Simulation summary

monoclinic strontium chromium oxide SrCr4O7 in C2/c, no. 15; DFT (r2SCAN); magnetic moment 1.0 μB per atom
cubic Li-Mg-Ag compound LiMg2Ag in Fm-3m, no. 225, -0.75% uniaxial strain along [111]; PW91; volume 18 Å³ per atom
trigonal Al2 N1 P1 in P3m1, no. 156, +1.5% biaxial strain in the (0001) plane; HSE06+D3(BJ); theoretical smallest direct gap 0.339 eV
Hf1 Se2 Te2 Ti1, freestanding sheet, -2% biaxial strain in its plane; PET-MAD-S 1.6 (machine-learned potential); energy relative to the unstrained cell 7.825 meV/atom; mean in-plane stress, positive in tension -1.608 N/m